Calculated properties

compound & space group & case & theory & result & expt. \\
\hline
AsBC$_{2}$ & I-42d & temperature: 300, grain: 20 & DFT-r2SCAN & lattice thermal conductivity in its best direction at 300 K by the Boltzmann equation in r2SCAN 185.83 W/(m K); mean lattice thermal conductivity with one isotope of each element at 300 K by the Boltzmann equation in r2SCAN 187.26 W/(m K); share of the heat-carrying phonons' scattering that is by four-phonon collisions at 300 K by the Boltzmann equation in r2SCAN 1.0 %; free path beyond which half of the heat is carried at 300 K by the Boltzmann equation in r2SCAN 559.4 nm; lattice thermal conductivity along a at 300 K by the Boltzmann equation in r2SCAN 185.83 W/(m K); lattice thermal conductivity along b at 300 K by the Boltzmann equation in r2SCAN 185.83 W/(m K) & - \\
Si5C2N4 & P63cm & temperature: 300, grain: 20 & DFT-HSE06 & lattice thermal conductivity along c at 300 K by the Boltzmann equation in HSE06 202.14 W/(m K) & - \\
S$_{3}$SbTl$_{3}$ & R3m & - & r2SCAN+rVV10 & theoretical least direct gap 1.59 eV & - \\
B$_{4}$HfNb & P6/mmm & - & DFT-r2SCAN & volume 9.6 Å³/atom & - \\
InPo & Pm-3m & - & r2SCAN+rVV10 & formation energy -0.03 eV/atom & - \\
GdHf$_{2}$O$_{6}$Rb & Cmc2$_{1}$ & - & DFT-r2SCAN & magnetic moment 0.00 μB/atom & - \\
CuIn$_{5}$K$_{4}$Se$_{10}$ & Cc & - & r2SCAN+rVV10 & shear modulus 15 GPa; Young's modulus 36 GPa & - \\
ordered Sn$_{0.125}$Ge$_{0.875}$Te & R3m & - & DFT-HSE06 & theoretical band gap with spin-orbit coupling 0.51 eV & - \\
RhSbTe & P213 & - & DFT-r2SCAN & shear modulus 73 GPa; Young's modulus 180 GPa & - \\
hafnium carbodiimide & Pbcn & - & DFT-r2SCAN & electronic permittivity by r2SCAN 4.29 & - \\
Cd7Ga3Sb3S7 & Pmm2 & - & DFT-r2SCAN & theoretical band gap 0.07 eV & - \\
ScCoSi & Pnma & - & DFT-r2SCAN & formation energy -0.78 eV/atom & - \\
Sb4O2TeSeS2 & Cm & - & HSE06+D3 & magnetic moment 0.00 μB/atom & - \\
Bi$_{4}$CuIr$_{7}$Se$_{11}$Sn & R3 & - & r2SCAN+rVV10 & magnetic moment 0.00 μB/atom & - \\
GaGeP & R3m & temperature: 300 & Boltzmann equation in PET-MAD, on a structure that the potential relaxed and DFT didn't & mean lattice thermal conductivity at 300 K by the Boltzmann equation in a learned potential 42.80 W/(m K); lattice thermal conductivity in its best direction at 300 K by the Boltzmann equation in a learned potential 46.25 W/(m K); lattice thermal conductivity in its worst direction at 300 K by the Boltzmann equation in a learned potential 35.90 W/(m K); ratio of the best direction's lattice thermal conductivity to the worst's at 300 K by the Boltzmann equation in a learned potential 1.29; mean lattice thermal conductivity with one isotope of each element at 300 K by the Boltzmann equation in a learned potential 46.59 W/(m K); mean width of the phonons, as a share of their frequency, at 300 K by the Boltzmann equation in a learned potential 0.60 % & - \\
brannerite-type ZnV2O6 & C2/m & - & DFT-r2SCAN & density 4.36 g/cm³; energy above competing phases 5 meV/atom; cohesive energy 5.43 eV/atom & ZnV2O6 (C2): density 4350 kg/m³ \\
B$_{5}$Be$_{6}$CsNa$_{2}$O$_{15}$ & C2 & - & r2SCAN, of the electrons alone, at long wavelengths & birefringence 0.045; refractive index 1.554 & - \\
Li2MgTaNb3O8 & R-3m & - & DFT-HSE06 & formation energy -2.51 eV/atom & - \\
Ga$_{2}$Si$_{4}$Sr & Cmc2$_{1}$ & - & DFT-r2SCAN & formation energy -0.25 eV/atom & - \\
ordered PbTe$_{0.5}$Se$_{0.25}$S$_{0.25}$ & R-3m & - & r2SCAN+rVV10 & magnetic moment 0.00 μB/atom & - \\
Ca$_{2}$FeNbO$_{6}$ & R3 & - & r2SCAN+U & bulk modulus 155 GPa & - \\
Ca$_{2}$CrNbO$_{6}$ & P2$_{1}$/c & - & r2SCAN+U & bulk modulus 182 GPa & - \\
Li$_{2}$PdSn & F-43m & - & r2SCAN, from the optical spectrum & plasma energy of the free electrons 7.32 eV & - \\
BeGaNS & R3m & - & DD-r2SCANH with spin-orbit coupling & theoretical band gap 1.37 eV & - \\